We ran PBE0-D3(BJ)//ωB97X-D3(BJ) on the gas-phase reaction e + GaH(OH₂) → H₂O⁺ + GaH + 2e (remark: not checked against measurements) and found that its minimum energy thermochemically required for the reaction at 0 K is 12.68 eV.